Ti₂NdLiO₆ (space group No. 26) was studied in r2SCAN (remark: signs depend on the cell's orientation), where its piezoelectric matrix element e15 (stress-charge form) equals -1.50 C m⁻², its piezoelectric matrix element e24 (stress-charge form) equals -2.97 C m⁻², its piezoelectric matrix element e31 (stress-charge form) equals -0.26 C m⁻², its piezoelectric matrix element e32 (stress-charge form) equals -1.16 C m⁻² and its piezoelectric matrix element e33 (stress-charge form) equals -3.77 C m⁻².